| Formula | Symmetry | Case | Functional | Result |
|---|---|---|---|---|
| ordered RuAl0.75In2.25 | P1, no. 1 | biaxial ε_∥ = +1.2%, (001) plane | r²SCAN | strain energy 3.114 meV atom⁻¹; average in-plane stress (tensile positive) 1.927 GPa |
| ordered Hf0.5Zr0.5S2 | P-3m1, no. 164 | biaxial ε_∥ = +1.5%, (0001) plane | rev-vdW-DF2 | strain energy 4.808 meV atom⁻¹; average in-plane stress (tensile positive) 2.290 GPa |
| B3As2Sb | Imm2, no. 44 | +3% [010] uniaxial strain | TM | strain energy 10.53 meV atom⁻¹; longitudinal stress in uniaxial tension (+) or compression (−) 7.450 GPa |
| Sr2Mn2OTe2F2 | I4/mmm, no. 139 | -1% [110] uniaxial strain | CHGNet 0.3.0 (machine-learned potential) | strain energy 0.357 meV atom⁻¹; longitudinal stress in uniaxial tension (+) or compression (−) -0.512 GPa |
| KCuH2 | C2/m, no. 12 | +2% [001] uniaxial strain | GGA-PBEsol | strain energy 0.704 meV atom⁻¹; longitudinal stress in uniaxial tension (+) or compression (−) 0.760 GPa |
| ZrS3 | P2_1/m, no. 11 | -3% [010] uniaxial strain | r²SCAN+D3(BJ) | strain energy 9.215 meV atom⁻¹; longitudinal stress in uniaxial tension (+) or compression (−) -4.819 GPa |
| MgSiO3 post-perovskite | - | applied [010]–[100] shear of +1.12% | GGA-PBEsol | strain energy 0.242 meV atom⁻¹; shear stress σ_s 0.847 GPa |
| CsRbH4N2 | Pm, no. 6 | biaxial ε_∥ = +3%, (001) plane | GGA-PBEsol | strain energy 0.818 meV atom⁻¹; average in-plane stress (tensile positive) 0.137 GPa |